Computed values

amorphous Si3N4 with 4.3 NH2 and 4.3 NH per nm², F atom (bonded to Hf; accepting an H bond from N; F-Hf 1.98 Å; one of 3 alike) of intact adsorbed HfF4, coverage 0.86 per nm²; r2SCAN+rVV10 (remark: one small patch, and a learned potential made the glass; the surface is metastable, as it has a lower form); r(H···A) as hydrogen-bond acceptor from N–H 1.90 angstrom; vertical position with respect to the top non-H surface atom prior to adsorption 0.2 angstrom
amorphous InGaZnO4 with 6.9 OH per nm², Cl atom (bonded to Hf; accepting an H bond from O; Cl-Hf 2.43 Å) of intact adsorbed HfCl4, coverage 0.86 per nm²; r2SCAN+rVV10 (remark: one small patch, and a learned potential made the glass; the surface is metastable, as it has a lower form; a bond of the surface opens); r(H···A) as hydrogen-bond acceptor from O–H 2.43 angstrom; vertical position with respect to the top non-H surface atom prior to adsorption 1.7 angstrom